[DD-PBE0] N on O's site in amorphous InGaZnO4 of low density (4.75 g/cm³), at an O site originally bonded to Zn at 1.95 Å, Zn at 2.00 Å, Zn at 2.05 Å, In at 2.06 Å (remark: a learned potential made the glass; not checked against measurements, and a related check on crystals missed; one site in one model): reaction energy of filling the O vacancy (negative if favourable) (from ½N2, charge 0 when empty and -1 when filled, Fermi level at the conduction band minimum) = 0.07 eV, reaction energy of filling the O vacancy (negative if favourable) (from ½N2, charge +2 when empty and -1 when filled, Fermi level at the conduction band minimum) = -1.51 eV